{"compound": "rutile GeO2", "space_group": "P42/mnm", "system": "interstitial Cu", "method": "r2SCAN with HSE06 band edges + a hydrogenic model with r2SCAN's band mass", "remark": "a lower state may be missing; less sure for a partly filled d or f shell; the host's gap may be too narrow", "transition level above valence band (+1/0) [eV]": 3.73, "transition level below conduction band (+1/0) [eV]": 0.02}
{"compound": "fluorite calcium fluoride", "system": "Na-Na pair (NaCa–NaCa), lowest-energy structure taken separately for each charge", "method": "DFT-r2SCAN", "remark": "the spin is unsure; one charge would lose its carrier to a band; not checked against measurements", "transition level above valence band (+1/0) [eV]": -0.25, "pressure coefficient of the transition level's height above the valence band (+1/0) [meV/GPa]": -11, "pressure coefficient of the transition level's depth below the conduction band (+1/0) [meV/GPa]": 78}
{"compound": "AlN (aluminum nitride)", "system": "vacancy-S pair (VAl–SN), spin-polarized, total moment 2 μB at charge state 0 and 1 μB at charge state -1, not the lowest-energy structure but a metastable one at charge state -1", "method": "HISS", "remark": "this method missed its lab check", "transition level above valence band (0/-1) [eV]": 2.57, "transition level below conduction band (0/-1) [eV]": 4.05}
{"compound": "PbZrO3", "space_group": "Pbam", "system": "interstitial Cu", "method": "DFT-HSE06", "remark": "a lower state may be missing; the carriers may be the host's own; less sure for a partly filled d or f shell; the host's gap is unsure; this method missed its lab check", "transition level above valence band (+3/+2) [eV]": 0.57, "transition level below conduction band (+3/+2) [eV]": 3.36, "transition level above valence band (+2/+1) [eV]": 1.50, "transition level below conduction band (+2/+1) [eV]": 2.42, "transition level above valence band (+1/-1) [eV]": 3.46, "transition level below conduction band (+1/-1) [eV]": 0.47}
{"compound": "monoclinic HfO2", "space_group": "P21/c", "system": "Ba on Hf's site next to F on O's site, on the O site with 3 Hf neighbours at a mean 2.08 Å, net spin 1 μB at charge +2 and 0 μB at charge +1", "method": "DFT-r2SCAN", "remark": "one charge would lose its carrier to a band; the host itself traps this carrier about as well; this method missed its lab check", "transition level above valence band (+2/+1) [eV]": -0.10, "transition level below conduction band (+2/+1) [eV]": 4.68}
{"compound": "1T-HfS2", "space_group": "P-3m1", "system": "interstitial Ag", "method": "HSE06 + a hydrogenic model with r2SCAN's band mass", "remark": "a lower state may be missing; less sure for a partly filled d or f shell; this method missed its lab check", "transition level above valence band (+1/0) [eV]": 1.84, "transition level below conduction band (+1/0) [eV]": 0.02}
{"compound": "baddeleyite (zirconium dioxide)", "system": "O-Nb pair (O_{i}–Nb_{Zr}), lowest-energy structure taken separately for each charge", "method": "DFT-r2SCAN", "remark": "not checked against measurements", "transition level above valence band (-1/-2) [eV]": 3.62, "pressure coefficient of the transition level's height above the valence band (-1/-2) [meV/GPa]": 23, "pressure coefficient of the transition level's depth below the conduction band (-1/-2) [meV/GPa]": -22}
{"compound": "4H-silicon carbide", "space_group": "No. 186", "system": "Sc-O pair (ScSi–OC), hexagonal C site plus cubic (k) Si site, M(q = 0) = 1 μ_B, M(q = -1) = 0 μ_B", "method": "DFT-r2SCAN", "remark": "this method missed its lab check", "transition level above valence band (0/-1) [eV]": 2.28, "transition level below conduction band (0/-1) [eV]": 0.33}
{"compound": "GaN (gallium nitride)", "system": "Fe-Ca pair (FeGa–CaGa), lowest-energy structure taken separately for each charge", "method": "HSEsol", "remark": "not checked against measurements", "transition level above valence band (0/-1) [eV]": 0.82, "pressure coefficient of the transition level's height above the valence band (0/-1) [meV/GPa]": 10, "pressure coefficient of the transition level's depth below the conduction band (0/-1) [meV/GPa]": 27}
{"compound": "Al3GaP4", "space_group": "No. 215", "system": "I atom occupying a P lattice site (IP), chemically ordered alloy", "method": "DFT-HSE06", "transition level above valence band (+2/0) [eV]": 1.82, "transition level below conduction band (+2/0) [eV]": 0.48}
{"compound": "low quartz (silica)", "system": "B interstitial (B_{i}), spin-polarized, total moment 0 μB at charge state +1 and 1 μB at charge state 0, not the lowest-energy structure but a metastable one at charge state +1", "method": "DFT-HSE06", "remark": "one charge is never the lowest (negative U)", "transition level above valence band (+1/0) [eV]": 4.66, "transition level below conduction band (+1/0) [eV]": 3.16}
{"compound": "rutile SnO2", "space_group": "P42/mnm", "system": "Nb on Sn's site next to Zn on Sn's site, in its lowest form at each charge", "method": "HSEsol", "remark": "not checked against measurements", "transition level above valence band (+1/0) [eV]": 0.34, "pressure coefficient of the transition level's height above the valence band (+1/0) [meV/GPa]": -4, "pressure coefficient of the transition level's depth below the conduction band (+1/0) [meV/GPa]": 58}
{"compound": "beta-Ga2O3", "space_group": "C2/m", "system": "Se on O's site, on the O site with 4 Ga neighbours at a mean 2.01 Å, net spin 1 μB at charge +5 and 0 μB at charge +4", "method": "DFT-r2SCAN", "remark": "it has rearranged away from the named sites; one charge is never the lowest (negative U); an unsure charge correction; one charge would lose its carrier to a band; this method missed its lab check", "transition level above valence band (+5/+4) [eV]": -0.21, "transition level below conduction band (+5/+4) [eV]": 3.23}
{"compound": "Ga3AlP4", "space_group": "P-43m", "system": "Be on Ga's site, an ordered alloy", "method": "r2SCAN with HSE06 band edges + a hydrogenic model with r2SCAN's band mass", "remark": "this method missed its lab check", "transition level above valence band (0/-1) [eV]": 0.08, "transition level below conduction band (0/-1) [eV]": 2.21}
{"compound": "Al8As7Sb", "space_group": "No. 216", "system": "K atom occupying an Al lattice site (KAl), ordered alloy, 16e site, 4 As neighbours at a mean 2.48 Å", "method": "DFT-HSE06", "transition level above valence band (-1/-2) [eV]": 1.18, "transition level below conduction band (-1/-2) [eV]": 0.48}
{"compound": "diamond cubic Si", "space_group": "Fd-3m", "system": "Te on Si's site next to interstitial C, net spin 1 μB at charge +1 and 0 μB at charge 0", "method": "DFT-HSE06", "transition level above valence band (+1/0) [eV]": 0.59, "transition level below conduction band (+1/0) [eV]": 0.55}
{"compound": "wurtzite BeO", "space_group": "P63mc", "system": "B on Be's site next to a vacancy of Be, in its lowest form at each charge", "method": "DFT-HSE06", "remark": "its two charges lie on unlike sites or axes; not checked against measurements", "transition level above valence band (+1/0) [eV]": 1.20, "pressure coefficient of the transition level's height above the valence band (+1/0) [meV/GPa]": 0, "pressure coefficient of the transition level's depth below the conduction band (+1/0) [meV/GPa]": 50}
{"compound": "yttrium aluminum garnet (YAG)", "system": "Pb atom occupying an Al lattice site (PbAl), 16a site, CN = 6 (O), d_avg = 1.92 Å", "method": "r2SCAN with HSE06 band edges", "remark": "spin-orbit coupling matters here, and is left out; the host's gap may be too narrow; this method missed its lab check", "transition level above valence band (+1/-1) [eV]": 3.75, "transition level below conduction band (+1/-1) [eV]": 2.50}
{"compound": "Al4AsSb3", "space_group": "No. 215", "system": "Ca atom occupying an Al lattice site (CaAl), chemically ordered alloy", "method": "DFT-HSE06", "remark": "not converged with the cell's size; spin-orbit coupling matters here, and is left out; not checked against measurements", "transition level above valence band (0/-1) [eV]": 0.18, "transition level below conduction band (0/-1) [eV]": 1.25}
{"compound": "zinc-blende GaP", "space_group": "F-43m", "system": "Ta on Ga's site, net spin 0 μB at charge +2 and 1 μB at charge +1", "method": "DFT-r2SCAN", "remark": "this method missed its lab check", "transition level above valence band (+2/+1) [eV]": 0.14, "transition level below conduction band (+2/+1) [eV]": 1.71}
{"compound": "zinc-blende GaAs", "space_group": "F-43m", "system": "interstitial Ta, net spin 2 μB at charge +1 and 1 μB at charge 0", "method": "DFT-r2SCAN", "remark": "one charge would lose its carrier to a band; this method missed its lab check", "transition level above valence band (+1/0) [eV]": 1.02, "transition level below conduction band (+1/0) [eV]": -0.07}
{"compound": "Al7N8Sc", "space_group": "No. 8", "system": "Li atom occupying a Sc lattice site (LiSc), chemically ordered alloy", "method": "DFT-HSE06", "remark": "the carriers may be the host's own; a charge may not be stable; the host's gap may be too narrow", "transition level above valence band (+3/+1) [eV]": 0.41, "transition level below conduction band (+3/+1) [eV]": 4.94, "transition level above valence band (+1/0) [eV]": 0.76, "transition level below conduction band (+1/0) [eV]": 4.59}
{"compound": "HfZrO4 (HZO)", "space_group": "No. 7", "system": "vacancy-Sc pair (VO–ScHf), O site, 2 Hf + 2 Zr neighbours at a mean 2.19 Å, net moment 0 μB at charge -1 and 1 μB at charge -2", "method": "DD-r2SCAN", "remark": "the pair isn't bound at some charges", "transition level above valence band (-1/-2) [eV]": 5.71, "transition level below conduction band (-1/-2) [eV]": 0.62}
{"compound": "rutile TiO2", "space_group": "P42/mnm", "system": "Os on Ti's site, net spin 1 μB at charge +3 and 2 μB at charge +2", "method": "DFT-HSE06", "remark": "depends on the cell's size", "transition level above valence band (+3/+2) [eV]": 1.19, "transition level below conduction band (+3/+2) [eV]": 2.23}